Calculated properties

| compound | symmetry | method | volume [Å³/atom] |
|---|---|---|---|
| Au2Ta2C | R-3m | MACE-MPA-0 (machine-learned potential) | 15.6 |